Crystal	Symmetry	Case	Theory	Volume [Å³/atom]
In4AlP4As	R3m	+2% biaxial strain in the (11-20) plane	DFT (PBEsol)	25.5
AgCuS₂	P2₁/c, monoclinic	-	DFT (PBEsol)	17.2
CoNi₉Pt₂	P3̄m1, trigonal	+1% isotropic strain within the (0001) plane	DFT (PBEsol)	11.4
Al₃InN₂P₂	Cmm2, orthorhombic	-	DFT (PBEsol)	15.9
Fe₅Pb	P4/mmm, tetragonal	-	MS1	14.2
AuPd₂Pt	P4/mmm, tetragonal	+1% isotropic strain within the (001) plane	HSE12s+SOC	15.6
AuNb₆Ni	Pm3̄, cubic	-	SevenNet-l3i5 (machine-learned potential)	17.4
In₃NiSc₄	P4/mmm, tetragonal	nonmagnetic calculation	SOGGA11	22.2